Formula & Symmetry & System & Method & Remark & Result \\
\hline
Cu3As2O8 & P-1 & - & r2SCAN & not the ground state; without LO-TO splitting & top optical phonon 866 cm-1 \\
KRbLaYS4 & P2/m & - & r2SCAN & doubtful & mean electron mass 0.63 m_e \\
Al4S4TeSe & Imm2 & - & HISS & - & calculated smallest direct gap 4.031 eV \\
NbNiAs & P-62m & lattice parameters set to MoNiAs values & PBEsol & - & calculated band gap 0.00 eV \\
TaW3Mo2 & Cmm2 & - & LDA & - & volume 15.6 Å³/atom \\
InGa2Zn & Pmmm & - & HSE12 & doubtful: the k-mesh, or the interpolation on it, may be too coarse & density of states within about 0.2 eV of the Fermi level 0.313 states/eV per atom; mean Fermi velocity 11.16 10⁵ m/s \\
CuAgIn2Se2Te2 & P1 & +2.25% shear, axes [010] and [100] & MACE-MPA-0 (machine-learned potential) & without LO-TO splitting & top optical phonon 184 cm-1 \\
SnZn4Se5 & Imm2 & - & MACE-MPA-0 (machine-learned potential) & - & energy of formation -0.58 eV/atom \\